Simulation summary

CrPS4, sheet by r2SCAN meta-GGA → formation energy -0.62 eV per atom